Within r2SCAN meta-GGA, a dilute Ge solute in Hf2TiC3 (P-3m1) is found to have a solution energy of Ge on the C site of 1.93 eV, a C-site substitutional solution enthalpy of Ge at solute saturation of 2.71 eV and a misfit volume of substitutional germanium on the carbon sublattice of 12.7 Å³.

Within r2SCAN meta-GGA, a dilute Ge solute in Y4C5 (Pbam) is found to have a solution energy of Ge on the C site of -0.18 eV, a C-site substitutional solution enthalpy of Ge at solute saturation of 1.79 eV and a misfit volume of substitutional germanium on the carbon sublattice of 13.1 Å³.

Within r2SCAN meta-GGA, a dilute Ge solute in Ti9C2N4 (P-3c1) is found to have a solution energy of Ge on the C site of 1.22 eV, a C-site substitutional solution enthalpy of Ge at solute saturation of 2.79 eV and a misfit volume of substitutional germanium on the carbon sublattice of 14.5 Å³.

Within r2SCAN meta-GGA, a dilute Ge solute in V5Ga2C3 (R-3m) is found to have a solution energy of Ge on the C site of 4.03 eV, a C-site substitutional solution enthalpy of Ge at solute saturation of 4.03 eV and a misfit volume of substitutional germanium on the carbon sublattice of 12.7 Å³.

Within r2SCAN meta-GGA, a dilute Ge solute in Ti5VC4 (C2/m) is found to have a solution energy of Ge on the C site of 1.30 eV, a C-site substitutional solution enthalpy of Ge at solute saturation of 2.94 eV and a misfit volume of substitutional germanium on the carbon sublattice of 12.8 Å³.